First-principles data

single gas-phase pair of neutral He atoms, lowest-energy electronic solution found, vs. two non-interacting atoms by scalar-relativistic Hartree-Fock (remark: the same calculation in r2SCAN missed its lab check on noble gases' repulsion below 80 eV) -> interaction energy (2 Å apart) 0.062 eV, interaction energy (2.2 Å apart) 0.025 eV
isolated system of one neutral silver atom and one neutral osmium atom, lowest-energy electronic solution found, vs. two non-interacting atoms by scalar-relativistic MP2 (remark: not checked against measurements; lacks spin-orbit coupling, which matters here) -> interaction energy (1.8 Å apart) 7.148 eV, interaction energy (2 Å apart) 1.924 eV, interaction energy (2.2 Å apart) -0.292 eV, interaction energy (2.4 Å apart) -1.048 eV
isolated system of one neutral magnesium atom and one neutral tantalum atom, lowest-energy electronic solution found, vs. two non-interacting atoms by scalar-relativistic CCSD(T) (remark: not checked against measurements; lacks spin-orbit coupling, which matters here) -> interaction energy (0.9 Å apart) 161.3 eV, interaction energy (1 Å apart) 108.0 eV, interaction energy (1.1 Å apart) 71.67 eV, interaction energy (1.2 Å apart) 47.70 eV, interaction energy (1.3 Å apart) 32.34 eV, interaction energy (1.4 Å apart) 22.37 eV
isolated system of one neutral titanium atom and one neutral barium atom, lowest-energy electronic solution found, vs. two non-interacting atoms by scalar-relativistic ωB97M-V (remark: not checked against measurements) -> interaction energy (0.7 Å apart) 637.2 eV, interaction energy (0.8 Å apart) 403.4 eV, interaction energy (0.9 Å apart) 266.5 eV, interaction energy (1 Å apart) 176.7 eV, interaction energy (1.1 Å apart) 116.3 eV, interaction energy (1.2 Å apart) 78.54 eV
isolated system of one neutral oxygen atom and one neutral arsenic atom, lowest-energy electronic solution found, vs. two non-interacting atoms by scalar-relativistic ωB97M-V (remark: not checked against measurements) -> interaction energy (0.45 Å apart) 733.7 eV, interaction energy (0.5 Å apart) 536.1 eV, interaction energy (0.6 Å apart) 304.8 eV, interaction energy (0.7 Å apart) 183.3 eV, interaction energy (0.8 Å apart) 110.2 eV, interaction energy (0.9 Å apart) 62.76 eV
isolated system of one neutral scandium atom and one neutral technetium atom, lowest-energy electronic solution found, vs. two non-interacting atoms by scalar-relativistic Hartree-Fock (remark: not checked against measurements) -> interaction energy (2 Å apart) 2.605 eV
isolated system of one neutral scandium atom and one neutral selenium atom, lowest-energy electronic solution found, vs. two non-interacting atoms by scalar-relativistic r2SCAN (remark: not checked against measurements) -> interaction energy (1.2 Å apart) 48.56 eV, interaction energy (1.3 Å apart) 31.53 eV, interaction energy (1.4 Å apart) 20.36 eV, interaction energy (1.5 Å apart) 11.90 eV, interaction energy (1.6 Å apart) 5.991 eV, interaction energy (1.8 Å apart) -0.859 eV
isolated system of one neutral strontium atom and one neutral mercury atom, lowest-energy electronic solution found, vs. two non-interacting atoms by scalar-relativistic ωB97M-V (remark: not checked against measurements) -> interaction energy (0.8 Å apart) 685.6 eV, interaction energy (0.9 Å apart) 421.5 eV, interaction energy (1 Å apart) 264.8 eV, interaction energy (1.1 Å apart) 170.6 eV, interaction energy (1.2 Å apart) 112.6 eV, interaction energy (1.3 Å apart) 75.75 eV
isolated system of one neutral boron atom and one neutral tungsten atom, lowest-energy electronic solution found, vs. two non-interacting atoms by scalar-relativistic PBE0 (remark: not checked against measurements; lacks spin-orbit coupling, which matters here) -> interaction energy (0.7 Å apart) 188.1 eV, interaction energy (0.8 Å apart) 110.5 eV, interaction energy (0.9 Å apart) 65.48 eV, interaction energy (1 Å apart) 39.01 eV, interaction energy (1.1 Å apart) 22.93 eV, interaction energy (1.2 Å apart) 13.17 eV
single gas-phase pair of neutral Sc atoms, lowest-energy electronic solution found, vs. two non-interacting atoms by scalar-relativistic Hartree-Fock (remark: not checked against measurements) -> interaction energy (0.5 Å apart) 913.7 eV, interaction energy (0.6 Å apart) 542.8 eV, interaction energy (0.7 Å apart) 324.6 eV, interaction energy (0.8 Å apart) 196.5 eV, interaction energy (0.9 Å apart) 126.7 eV, interaction energy (1 Å apart) 85.51 eV
isolated system of one neutral neon atom and one neutral bismuth atom, lowest-energy electronic solution found, vs. two non-interacting atoms by scalar-relativistic MP2 (remark: not checked against measurements; lacks spin-orbit coupling, which matters here) -> interaction energy (2.6 Å apart) 0.471 eV, interaction energy (2.8 Å apart) 0.253 eV, interaction energy (3 Å apart) 0.132 eV, interaction energy (3.25 Å apart) 0.055 eV, interaction energy (3.5 Å apart) 0.020 eV
isolated system of one neutral potassium atom and one neutral cadmium atom, lowest-energy electronic solution found, vs. two non-interacting atoms by scalar-relativistic ωB97M-V (remark: not checked against measurements) -> interaction energy (3.25 Å apart) 0.046 eV, interaction energy (3.5 Å apart) -0.035 eV